Computed values

Calculations on Rb2MoOBr5 [I4mm, no. 107] with DD-PBE0 yield a theoretical E_gap of 3.61 eV.